DFT results

ordered Ge₀.₇₅Si₀.₂₅O₂ in P2, monoclinic, (001)-plane biaxial strain: +1%, cell clamped out of plane
functional: GLLB-SC
electron band mass: 0.30 m_e

Be₃ZnO₄ in Amm2, orthorhombic, +2.4% shear, axes [001] and [010]
functional: PBEsol
electron band mass: 0.47 m_e

TlInClBr in P4mm, +2% uniaxial strain along [001], other dimensions held
functional: PBE
remark: doubtful
electron band mass: 0.25 m_e

wurtz-stannite Li₂CdSnS₄, biaxial ε_∥ = +1.5%, (010) plane
functional: PBEsol
electron band mass: 0.25 m_e

ordered PbS₀.₂₅Se₀.₂₅Te₀.₅ in Pmm2, orthorhombic, biaxial ε_∥ = -1.6%, (001) plane
functional: r²SCAN
remark: doubtful: the result may have an error that comes from the set-up or the analysis
electron band mass: 0.17 m_e

LiNbO3-type LiTaO₃, +1.5% axial strain in the [112̄0] direction
functional: PBEsol
electron band mass: 0.89 m_e

NaLaZr₂O₆ in Pmma, orthorhombic, biaxial ε_∥ = +1.2%, (010) plane
functional: r²SCAN
electron band mass: 0.78 m_e

tetragonal ZrO₂, biaxial ε_∥ = -1.2%, (110) plane
functional: BLYP
electron band mass: 0.82 m_e

ordered Sn₀.₅Ge₂Si₀.₅N₄ in Pm, monoclinic
functional: PBEsol
electron band mass: 0.26 m_e

cubic perovskite PbSnO₃ in Pm3̄m, cubic
functional: r2SCAN+rVV10
electron band mass: 0.27 m_e

NaSnP in P6₃mc, hexagonal
functional: r²SCAN
electron band mass: 0.29 m_e

ordered CuIn₀.₅Ga₀.₅O₂ in P3̄m1, trigonal
functional: RPBE
remark: doubtful: the gap is so narrow that the bands may be inverted
electron band mass: 0.42 m_e

ordered Ge₀.₁₈₇₅Si₀.₈₁₂₅ in Cm, monoclinic
functional: GFN1-xTB (tight binding)
remark: doubtful
electron band mass: 0.39 m_e

Ba₃Ti₂O₇ in Fmm2, orthorhombic, (001)-plane biaxial strain: +2%, cell clamped out of plane
functional: PBEsol
electron band mass: 1.16 m_e

ordered Mg₀.₂₅Cd₀.₇₅S₀.₅Se₀.₅ in Amm2, orthorhombic, biaxial ε_∥ = +2.4%, (010) plane
functional: r²SCAN
electron band mass: 0.15 m_e

PbSiN2 in P3m1, -0.5% biaxial strain in the (0001) plane
functional: PBE+D3(BJ)
remark: doubtful
electron band mass: 0.59 m_e